crystal; symmetry; case; method; remark; result
hafnium zirconate; No. 2; Ge_Zr center, an ordered alloy, with the pure elements as reservoirs; rev-vdW-DF2 with HSE06 band edges; not checked against measurements; "formation energy (EF = Eg/2) 6.75 eV; most stable charge state with the Fermi level at midgap 0.00 e"
ferroelectric LiTaO3; R3c; Ru on Ta's site, with the pure elements as reservoirs; r2SCAN with HSE06 band edges; not checked against measurements; "formation energy (EF = Eg/2) 7.70 eV; most stable charge state with the Fermi level at midgap 0.00 e"
ZnTe; F-43m; interstitial W, with the pure elements as reservoirs; HSE06; "a lower state may be missing; a hybrid suits this metal reservoir poorly; not checked against measurements"; "formation energy (EF = Eg/2) 5.48 eV; most stable charge state with the Fermi level at midgap 1 e; defect formation energy of the +3 charge state for EF at the valence band edge 3.16 eV; defect formation energy of the +2 charge state for EF at the valence band edge 3.44 eV; defect formation energy of the +1 charge state for EF at the valence band edge 4.32 eV; defect formation energy of the 0 charge state for EF at the valence band edge 5.78 eV"
IGZO; No. 160; P_Zn center, with the pure elements as reservoirs; rev-vdW-DF2 with HSE06 band edges; "an unsure finite-size correction; not checked against measurements"; "formation energy (EF = Eg/2) -3.79 eV; most stable charge state with the Fermi level at midgap 3 e"
rhombohedral diantimony tritelluride; No. 166; O_i center, with the pure elements as reservoirs; rev-vdW-DF2 with HSE06 band edges; "an unsure finite-size correction; a lower state may be missing; not checked against measurements"; "formation energy (EF = Eg/2) -1.11 eV; most stable charge state with the Fermi level at midgap -2 e"
tetragonal barium metatitanate; -; Zn_Ti center, with the pure elements as reservoirs; rev-vdW-DF2 with HSE06 band edges; "the perfect host is probably unstable at 0 K; not checked against measurements"; "formation energy (EF = Eg/2) 6.45 eV; most stable charge state with the Fermi level at midgap -2 e"
alpha-germanium(II) telluride; -; Na_i center, with the pure elements as reservoirs; rev-vdW-DF2 with HSE06 band edges; "a lower state may be missing; not checked against measurements"; "formation energy (EF = Eg/2) 0.59 eV; most stable charge state with the Fermi level at midgap 1 e"
zinc-blende aluminium arsenide; -; Na_i center, with the pure elements as reservoirs; r2SCAN with HSE06 band edges; "a lower state may be missing; not checked against measurements"; "formation energy (EF = Eg/2) 0.76 eV; most stable charge state with the Fermi level at midgap 1 e"
dizinc stannate; No. 91; P_Zn center, on the 4c site with 4 O neighbours at a mean 1.99 Å, with the pure elements as reservoirs; HSE06; not checked against measurements; "formation energy (EF = Eg/2) -2.66 eV; most stable charge state with the Fermi level at midgap 3 e; defect formation energy of the +3 charge state for EF at the valence band edge -7.66 eV"
orthorhombic tritantalum pentanitride; -; C_i center, with the pure elements as reservoirs; rev-vdW-DF2 with HSE06 band edges; "a lower state may be missing; not checked against measurements"; "formation energy (EF = Eg/2) 1.02 eV; most stable charge state with the Fermi level at midgap 4 e"
tungstenite (tungsten(IV) sulfide); No. 194; Sn_W center, with the pure elements as reservoirs; HSE06; "a hybrid suits this metal reservoir poorly; not checked against measurements"; "formation energy (EF = Eg/2) 5.19 eV; most stable charge state with the Fermi level at midgap -1 e; defect formation energy of the -1 charge state for EF at the valence band edge 5.99 eV; defect formation energy of the -2 charge state for EF at the valence band edge 7.06 eV"
zinc-blende InAs; F-43m; interstitial Cr, with the pure elements as reservoirs; r2SCAN+rVV10 with HSE06 band edges; "a lower state may be missing; not checked against measurements"; "formation energy (EF = Eg/2) 0.93 eV; most stable charge state with the Fermi level at midgap 1 e"
monoclinic hafnium(IV) oxide; No. 14; C_i center, with the pure elements as reservoirs; rev-vdW-DF2 with HSE06 band edges; "a lower state may be missing; not checked against measurements"; "formation energy (EF = Eg/2) 4.62 eV; most stable charge state with the Fermi level at midgap 2 e"
bixbyite scandium sesquioxide; -; Y_Sc center, on the 24d site with 6 O neighbours at a mean 2.12 Å, with the pure elements as reservoirs; rev-vdW-DF2 with HSE06 band edges; not checked against measurements; "formation energy (EF = Eg/2) 0.30 eV; most stable charge state with the Fermi level at midgap 0.00 e"
3R-moly disulfide; No. 160; B_Mo center, with the pure elements as reservoirs; rev-vdW-DF2 with HSE06 band edges; not checked against measurements; "formation energy (EF = Eg/2) 4.75 eV; most stable charge state with the Fermi level at midgap -1 e"
2H-MoSe2; P63/mmc; Al on Mo's site, with the pure elements as reservoirs; r2SCAN+rVV10 with HSE06 band edges; not checked against measurements; "formation energy (EF = Eg/2) 2.50 eV; most stable charge state with the Fermi level at midgap -1 e"